Calculated properties

Calculations on SrZn2As2 (space group P-3m1) with SOGGA11-X yield a calculated smallest direct gap of 2.706 eV.